Computed values

| formula | symmetry | system | theory | remark | result |
|---|---|---|---|---|---|
| tetragonal Sr2ZrIrO6 | P4/mmm | - | DFT-PBE | doubtful | density of states within about 0.2 eV of the Fermi level 0.426 states/eV per atom; largest spin moment on one atom 0.404 μB |
| Ni3Al | Pmmn | on the lattice of Cu3Al | DFT-PBEsol | - | density of states within about 0.2 eV of the Fermi level 1.357 states/eV per atom |
| orthorhombic TaNb2CN2 | Immm | - | DFT-PBEsol | - | density of states within about 0.2 eV of the Fermi level 0.424 states/eV per atom |
| rhombohedral BiRuFe2O6 | R3 | - | DFT (LDA) | - | density of states within about 0.2 eV of the Fermi level 0.573 states/eV per atom; spin polarisation near the Fermi level -65.55 %; largest spin moment on one atom 3.400 μB |
| cubic RuNi2Pb | Fm-3m | - | DFT-PBEsol | - | density of states within about 0.2 eV of the Fermi level 1.382 states/eV per atom; mean Fermi velocity 1.601 10⁵ m/s |
| trigonal TaWS2Se2 | P3m1 | - | PBE+D3(BJ) | - | density of states within about 0.2 eV of the Fermi level 0.427 states/eV per atom; Drude plasma energy (mean over directions) 2.121 eV; Drude plasma energy (in the basal plane) 2.524 eV; Drude plasma energy (along c) 0.868 eV; resistivity times mean free path, ρλ (mean over directions) 30.12 10⁻¹⁶ Ω m²; resistivity times mean free path, ρλ (in the basal plane) 21.04 10⁻¹⁶ Ω m² |
| Zr2Ti3N5 | I4/mmm | -1.5% biaxial strain in the (001) plane | DFT-PBE | - | density of states within about 0.2 eV of the Fermi level 0.407 states/eV per atom; energy relative to the unstrained cell 9.351 meV/atom; mean in-plane stress, positive in tension -9.978 GPa |
| tetragonal Au2Ga5 | I4/mmm | at 8 GPa | TPSS | - | density of states within about 0.2 eV of the Fermi level 0.328 states/eV per atom |
| LaWAs3 | R-3c | - | DFT-PBEsol | doubtful | density of states within about 0.2 eV of the Fermi level 0.449 states/eV per atom |
| TiCrCo4 | F-43m | -0.75% biaxial strain in the (001) plane | DFT-PBEsol | - | density of states within about 0.2 eV of the Fermi level 1.522 states/eV per atom; spin polarisation near the Fermi level -9.96 %; largest spin moment on one atom 2.577 μB |
| orthorhombic CoNi2Si6 | Immm | +1% [010] uniaxial strain | DFT (LDA) | - | density of states within about 0.2 eV of the Fermi level 0.156 states/eV per atom |
| orthorhombic WRuIrCo | Pmmm | - | LAK | - | density of states within about 0.2 eV of the Fermi level 0.420 states/eV per atom; mean Fermi velocity 5.162 10⁵ m/s |